At the MS0 level, Zr₂TaGe₂ (P4/mbm) shows an average DOS within approximately ±0.4 eV of the Fermi level of 0.468 states/eV per atom.

At the r²SCAN level, a WPt₂Ge₃(1 1 0) slab (Pmc2₁) (thickness t = 10.1 Å) shows an average DOS within approximately ±0.2 eV of the Fermi level of 0.373 states/eV per atom.